Simulation summary

Si(110)/Ni2Si interface
functional: r2SCAN with HSE06 band edges
remark: this method failed its lab check
Schottky barrier Φn: 0.44 eV
Schottky barrier Φp: 0.68 eV
observed: Ni2Si on Si: Schottky barrier for electrons = 0.66 eV (n-type Si, polycrystalline silicide, same on (111) and (100))

O-terminated diamond(001)/Zr3Au interface
functional: r2SCAN with HSE06 band edges
remark: this method failed its lab check
Schottky barrier Φn: 3.24 eV
Schottky barrier Φp: 2.06 eV

GaAs(001)/Li interface
functional: r2SCAN with HSE06 band edges
remark: this method failed a lab check: a barrier's change between two contacts on one III–V crystal; this method failed a lab check: a barrier's change between two nitrides or other such compounds on Si or Ge
Schottky barrier Φn: 0.00 eV
Schottky barrier Φp: 1.22 eV

Fddd TiSi2(111) on P42/mnm Bi2MgO6(100)
functional: r2SCAN+rVV10 with HSE06 band edges
remark: this method failed a lab check: a barrier's change between two metals on one substrate
Schottky barrier Φn: -1.08 eV
Schottky barrier Φp: 2.15 eV

Fm-3m Co(100)/Pnma CaTiO3(010)
functional: r2SCAN+rVV10 with HSE06 band edges
remark: this method failed a lab check: a barrier's change between two metals on one substrate
Schottky barrier Φn: 0.59 eV
Schottky barrier Φp: 3.34 eV

Si(001)/IrTe2 interface
functional: r2SCAN with HSE06 band edges
remark: this method failed its lab check
Schottky barrier Φn: 0.59 eV
Schottky barrier Φp: 0.53 eV

Pm-3m Fe4N(111) on P63/mmc WS2(0001)
functional: r2SCAN+rVV10 with HSE06 band edges
remark: this method failed a lab check: a barrier's change between two metals on one substrate
Schottky barrier Φn: 0.55 eV
Schottky barrier Φp: 0.95 eV

Si(001)/NbO interface
functional: r2SCAN with HSE06 band edges
remark: this method failed its lab check
Schottky barrier Φn: 0.27 eV
Schottky barrier Φp: 0.84 eV

Pnma TiSi(110)/P-4m2 CdZnTe2(112) [zincblende (110)]
functional: r2SCAN+rVV10 with HSE06 band edges
remark: this method failed a lab check: a barrier's change between two metals on one substrate
Schottky barrier Φn: 0.57 eV
Schottky barrier Φp: 0.96 eV

interfacial tin impurity on silicon lattice sites, TiN(001) on Si(001), 1.35×10¹⁴/cm²
functional: DFT-HSE06
remark: an idealized interface; the same calculation in r2SCAN failed its lab check
electron injection barrier at the contact: 0.67 eV
barrier height for hole injection from the contact: 0.48 eV

AlGaAs2(110)/MoNi3 interface
functional: r2SCAN with HSE06 band edges
remark: this method failed its lab check
Schottky barrier Φn: 0.80 eV
Schottky barrier Φp: 0.94 eV

R-3m PdCoO2(0001) on C2/c Nb2O5(100)
functional: r2SCAN+rVV10 with HSE06 band edges
remark: this method failed a lab check: a barrier's change between two metals on one substrate
Schottky barrier Φn: 0.18 eV
Schottky barrier Φp: 3.92 eV